At the r2SCAN meta-GGA level, Hf₄AlN₃ [P6₃/mmc] shows a principal EFG component Vzz at the Al site of -4.44 ×10²¹ V/m², an asymmetry parameter of the electric field gradient at Al of 0.00, a magnitude of the Al quadrupole coupling constant of 15.7 MHz and a maximum aluminum nuclear quadrupole resonance (NQR) frequency of 4.72 MHz. At the r2SCAN meta-GGA level, Be₂ZnSe₃ [Cc] shows a second-order elastic constant C11 of 144 GPa, a second-order elastic constant C12 of 44.7 GPa, a second-order elastic constant C13 of 34.9 GPa, a second-order elastic constant C22 of 145 GPa, a second-order elastic constant C23 of 35.1 GPa and a second-order elastic constant C33 of 150 GPa. At the r2SCAN+rVV10 level, Pm₂PrCs₃S₆ [C2/m] (remark: 4f levels left out) shows an E_above_hull of 3 meV/atom and a calculated density of 4.60 g/cc. According to r2SCAN meta-GGA, AgPdSc [Cmcm] has a 450 nm reflectance of 45 %, a 550 nm reflectance of 46 %, a 633 nm reflectance of 44 % and a 650 nm reflectance of 43 %.